Computed values

La2Ni4SiGe3 (Amm2, no. 38) was studied in GGA-PBE, where its formation energy referenced to the I4/mmm phases of LaNi2Ge2 and LaNi2Si2 equals -2.222 meV atom⁻¹.
Within GGA-PBE, the (1 0 0) face of tetragonal perovskite SrHfO3 (t_film = 5.8 Å) is found to have an ionization potential (IP) of 5.28 eV.
Sb4Se3Te3 (C2/m, no. 12) was studied in GGA-PBE, where its cell volume per atom equals 32.0 Å^3/atom.
Within HSE06, a C atom occupying a N lattice site (CN) in willemite-II Si3N4 (6.25% C-doped) is found to have a theoretical HOMO-LUMO energy gap ΔE_HL of 2.424 eV, a total magnetic moment per cell of 1 μ_B and a highest spin moment of any atom of 0.379 μ_B.
Sc4InN5 (C2/m) was studied in r2SCAN+SOC (remark: doubtful: it includes the strain energy of another functional's geometry), where its heat of formation equals -1.72 eV per atom.
A neutral Ti-on-Hf antisite in TiHfO4 (Pmma) (24-atom cell) was studied in revTPSS, where its theoretical width of the largest electronic gap close to E_F equals 3.606 eV and its theoretical HOMO-LUMO energy gap ΔE_HL equals 3.606 eV. As measured, TiHfO4 (orthorhombic, Pbcn) has an optical gap of 3.42 eV (film, as deposited, indirect allowed transition, XPS Hf:Ti 0.48:0.52, optical absorption).
A neutral O monovacancy (VO) (site 3 of 6) in Ba2SrTi3O9 (P4mm, no. 99) (30-atom supercell, referenced to the pure elements) was studied in LAK (remark: doubtful: it includes the strain energy of another functional's geometry), where its defect formation energy equals 6.39 eV.
In substituting for Ta (site 1 of 2) in TaN (P63/mmc) (1 in 16) was studied in GGA-PBE, where its average DOS within approximately ±0.4 eV of the Fermi level equals 0.242 states/eV per atom.